hexagonal PdTi2As2 [P6_3/mmc] by r2SCAN → 4p orbital population per As atom (occupied states) 3.9, centre of gravity of the occupied As 4p states with respect to the Fermi energy -4.28 eV
LaPd3Zn9 [C2/m] by r2SCAN → 3d orbital population per Zn atom (occupied states) 10, centre of gravity of the occupied Zn 3d states with respect to the Fermi energy -7.49 eV
hexagonal Pt3Lu5 [P6_3/mcm] by r2SCAN → 5d orbital population per Lu atom (occupied states) 2.1, centre of gravity of the occupied Lu 5d states with respect to the Fermi energy -2.63 eV, 4f orbital population per Lu atom (occupied states) 14, centre of gravity of the occupied Lu 4f states with respect to the Fermi energy -5.12 eV, 5d orbital population per Pt atom (occupied states) 8.9, centre of gravity of the occupied Pt 5d states with respect to the Fermi energy -3.85 eV
rhombohedral IrTe6Br3 [R-3c] by r2SCAN+rVV10 → 5d orbital population per Ir atom (occupied states) 8.1, Ir 5d-band center vs. VBM (occupied states) -2.45 eV, 5s orbital population per Te atom (occupied states) 1.9, Te 5s-band center vs. VBM (occupied states) -10.96 eV, 5p orbital population per Te atom (occupied states) 3.8, Te 5p-band center vs. VBM (occupied states) -2.95 eV